Simulation summary

crystal, symmetry, theory, volume [Å³/atom]
NbAlN₂, No. 164, LDA, 9.4